Calculated properties

low-density non-crystalline InGaZnO4 (mass density 5.53 g/cm³), O atom (bonded to 2 In and 2 Ga; 3.94 Å from the defect) at an O vacancy holding one H (charge -1; as H on metal; the missing O was bonded to 1 In and 2 Zn; nearest metals Zn at 1.2 Å, In at 1.9 Å, Zn at 2.1 Å, Ga at 3.1 Å and Zn at 3.7 Å); LAK on r2SCAN geometries (remark: such values missed their lab check; a learned potential made the glass; metals trap two of the electrons, and in HSE06 such forms are almost never as stable as charge +1; includes a lasting rearrangement of the glass); ¹⁷O quadrupole coupling constant (C_Q): -2.31 MHz